Computed values

When the O-site F dopant in amorphous InGaZnO (In/Ga/Zn = 5/1/3) (Fermi level at the CB minimum, reservoirs ½F2 and ½O2) is calculated with DD-PBE0 (remark: a learned potential made the glass; not checked against measurements; some sites trap no further electrons), the standard deviation over sites of the formation energy (charge +1) is 0.45 eV.
When low-density amorphous InGaZnO4 (4.75 g/cm³) with one O atom replaced by F (Fermi level at the CB minimum, reservoirs ½F2 and ½O2) is calculated with DFT-HSE06 (remark: a learned potential made the glass; not checked against measurements; some of its traps are shallow in r2SCAN, and may ionise in a larger cell), the standard deviation over sites of the formation energy (charge -1) is 0.53 eV.
When interstitial F in non-crystalline In-Ga oxide of metal ratio In:Ga = 1:1 (electron chemical potential at the CBM, ½F2 as the reservoir) is calculated with HISS (remark: a learned potential made the glass; not checked against measurements), the standard deviation over sites of the formation energy (charge -1) is 0.20 eV.
We ran HSE06 (relaxed in HSE06) on the O-site F dopant in amorphous InGaZnO (In/Ga/Zn = 2/1/2) (Fermi level at the CB minimum, reservoirs ½F2 and ½O2) (remark: a learned potential made the glass; not checked against measurements; some sites trap no further electrons; some of its traps are shallow in r2SCAN, and may ionise in a larger cell) and found that its standard deviation over sites of the formation energy (charge -1) is 0.53 eV.
We ran DFT-r2SCAN on an O vacancy in amorphous In-Ga-Zn oxide (In:Ga:Zn = 1:1:4) (Fermi level at the conduction band minimum, against ½O2) (remark: a learned potential made the glass; not checked against measurements) and found that its standard deviation over sites of the formation energy (charge +2) is 0.60 eV.
We ran HSE06 (relaxed in HSE06) on the O-site F dopant in amorphous InGaZnO (In/Ga/Zn = 1/4/1) (Fermi level at the CB minimum, reservoirs ½F2 and ½O2) (remark: a learned potential made the glass; not checked against measurements) and found that its standard deviation over sites of the formation energy (charge +1) is 0.43 eV.
When interstitial H in amorphous In-Ga-Zn oxide (In:Ga:Zn = 2:2:1) (Fermi level at the conduction band minimum, against ½H2) is calculated with DFT-r2SCAN (remark: a learned potential made the glass; not checked against measurements; some of its traps are shallow in r2SCAN, and may ionise in a larger cell), the standard deviation over sites of the formation energy (charge -1) is 0.48 eV.
We ran HISS on the O-site N dopant in amorphous InGaZnO (In/Ga/Zn = 1/2/1) (Fermi level at the CB minimum, reservoirs ½N2 and ½O2) (remark: a learned potential made the glass; not checked against measurements, and a related check on crystals missed; a single hole may be bound too weakly) and found that its standard deviation over sites of the formation energy (charge 0) is 0.21 eV.
When the O-site N dopant in amorphous InGaZnO (In/Ga/Zn = 2/1/3) (Fermi level at the CB minimum, reservoirs ½N2 and ½O2) is calculated with DD-PBE0 (remark: a learned potential made the glass; not checked against measurements, and a related check on crystals missed), the standard deviation over sites of the formation energy (charge +1) is 0.48 eV and the standard deviation over sites of the formation energy (charge -1) is 0.32 eV.
When V_OH defect (one H inside an O vacancy) in a-In-Ga-Zn-O with In:Ga:Zn = 5:1:6 (Fermi level at the CB minimum, reservoirs ½O2 and ½H2) is calculated with HSE06 (relaxed in HSE06) (remark: a learned potential made the glass; not checked against measurements), the standard deviation over sites of the formation energy (charge +1) is 0.29 eV.
When O-site Cl in amorphous In-Zn mixed oxide ([In]:[Zn] = 1:3) (Fermi level at the CB minimum, reservoirs ½Cl2 and ½O2) is calculated with DFT-HSE06 (remark: a learned potential made the glass; not checked against measurements; the sites that gave a value needn't be typical; some sites trap no further electrons; some of its traps are shallow in r2SCAN, and may ionise in a larger cell), the standard deviation over sites of the formation energy (charge -1) is 0.81 eV.
We ran DFT-r2SCAN on an O vacancy holding two H in amorphous In-Ga-Zn oxide (In:Ga:Zn = 10:1:1) (Fermi level at the conduction band minimum, against ½O2 and ½H2) (remark: a learned potential made the glass; not checked against measurements) and found that its standard deviation over sites of the formation energy (charge +2) is 0.45 eV and its standard deviation over sites of the formation energy (charge 0) is 0.46 eV.
When oxygen vacancy in amorphous indium–gallium–zinc oxide (In:Ga:Zn atomic ratio 4:1:1) (electron chemical potential at the CBM, ½O2 as the reservoir) is calculated with DFT-HSE06 (remark: a learned potential made the glass; not checked against measurements; some of its traps are shallow in r2SCAN, and may ionise in a larger cell), the standard deviation over sites of the formation energy (charge 0) is 0.28 eV.
We ran DFT-r2SCAN on two H sitting in one O vacancy of amorphous In-Ga-Zn oxide having In:Ga:Zn = 4:2:3 (Fermi level at the CB minimum, reservoirs ½O2 and ½H2) (remark: a learned potential made the glass; not checked against measurements) and found that its standard deviation over sites of the formation energy (charge +2) is 0.30 eV and its standard deviation over sites of the formation energy (charge 0) is 0.34 eV.
We ran DFT-HSE06 on O-site F in amorphous Ga-Zn mixed oxide ([Ga]:[Zn] = 1:5) (Fermi level at the CB minimum, reservoirs ½F2 and ½O2) (remark: a learned potential made the glass; not checked against measurements; some of its traps are shallow in r2SCAN, and may ionise in a larger cell) and found that its standard deviation over sites of the formation energy (charge -1) is 0.39 eV.
When the O-site N dopant in amorphous InGaZnO (In/Ga/Zn = 3/2/1) (Fermi level at the CB minimum, reservoirs ½N2 and ½O2) is calculated with HSE06 (relaxed in HSE06) (remark: a learned potential made the glass; not checked against measurements, and a related check on crystals missed), the standard deviation over sites of the formation energy (charge +1) is 0.46 eV, the standard deviation over sites of the formation energy (charge 0) is 0.22 eV and the standard deviation over sites of the formation energy (charge -1) is 0.33 eV.
We ran HISS on an O vacancy in amorphous In-Ga-Zn oxide (In:Ga:Zn = 1:3:6) (Fermi level at the conduction band minimum, against ½O2) (remark: a learned potential made the glass; not checked against measurements) and found that its standard deviation over sites of the formation energy (charge +2) is 0.78 eV.
We ran DFT-r2SCAN on interstitial F in non-crystalline In-Ga oxide of metal ratio In:Ga = 1:5 (electron chemical potential at the CBM, ½F2 as the reservoir) (remark: a learned potential made the glass; not checked against measurements) and found that its standard deviation over sites of the formation energy (charge -1) is 0.26 eV.
We ran DD-PBE0 on O-site F in amorphous In-Zn mixed oxide ([In]:[Zn] = 1:1) (Fermi level at the CB minimum, reservoirs ½F2 and ½O2) (remark: a learned potential made the glass; not checked against measurements; some sites trap no further electrons) and found that its standard deviation over sites of the formation energy (charge +1) is 0.24 eV.
When H_i in amorphous In2O3 (electron chemical potential at the CBM, ½H2 as the reservoir) is calculated with HSE06 (relaxed in HSE06) (remark: a learned potential made the glass; not checked against measurements; some of its traps are shallow in r2SCAN, and may ionise in a larger cell), the standard deviation over sites of the formation energy (charge -1) is 0.50 eV.
When V_O in a-In-Ga-O (In:Ga = 3:1) (electron chemical potential at the CBM, ½O2 as the reservoir) is calculated with HISS (remark: a learned potential made the glass; not checked against measurements), the standard deviation over sites of the formation energy (charge +2) is 0.65 eV.
When hydrogen interstitial (H_i) in a-In-Ga-Zn-O with In:Ga:Zn = 2:3:1 (electron chemical potential at the CBM, ½H2 as the reservoir) is calculated with HSE06 (relaxed in HSE06) (remark: a learned potential made the glass; not checked against measurements; some of its traps are shallow in r2SCAN, and may ionise in a larger cell), the standard deviation over sites of the formation energy (charge -1) is 0.46 eV.
We ran HSE06 (relaxed in HSE06) on O-site F in amorphous In-Zn mixed oxide ([In]:[Zn] = 2:1) (Fermi level at the CB minimum, reservoirs ½F2 and ½O2) (remark: a learned potential made the glass; not checked against measurements; only 8 of 16 sites gave a value; the sites that gave a value needn't be typical; some sites trap no further electrons; some of its traps are shallow in r2SCAN, and may ionise in a larger cell) and found that its standard deviation over sites of the formation energy (charge -1) is 0.60 eV.
When Cl on O's site in amorphous In-Ga-Zn oxide (In:Ga:Zn = 2:1:1) (Fermi level at the conduction band minimum, against ½Cl2 and ½O2) is calculated with HISS (remark: a learned potential made the glass; not checked against measurements), the standard deviation over sites of the formation energy (charge +1) is 0.54 eV.